Pb$_{3}$SSe$_{2}$(010) surface (Immm), 12.1 Å slab
functional: r2SCAN
ionisation energy: 4.63 eV

gallium monoselenide, neutral Ga$_{Se}$ in a sheet, supercell size: 32 atoms
functional: PBEsol
remark: doubtful
ionisation energy: 4.79 eV